First-principles data

| compound | space group | case | functional | remark | isotropic component of the aluminum-27 hyperfine interaction [MHz] | ²⁷Al anisotropic hyperfine constant b (A∥ = a + 2b) [MHz] |
|---|---|---|---|---|---|---|
| wurtzite AlN | P63mc | Sb on N's site, charge +3, spin 3/2, about C3v symmetry, nucleus: Al with 3 N at 1.82 to 1.83 Å and 1 Sb at 2.55 Å, 2.55 Å from the atom with the most spin, mean of 3 alike | r2SCAN on HSE06 geometries | the ground state is unsure; the isotropic part lacks core polarization | -4.46 | 3.97 |
| theta-Al2O3 | C2/m, No. 12 | oxygen divacancy, charge -1, spin 1/2, on the O site with 3 Al at a mean 1.83 Å and the O site with 3 Al at a mean 1.79 Å, about C1 symmetry, nucleus: Al with 4 O at 1.89 to 2.07 Å, with the most spin | r2SCAN on HSE06 geometries | the isotropic part lacks core polarization | 729 | 18.6 |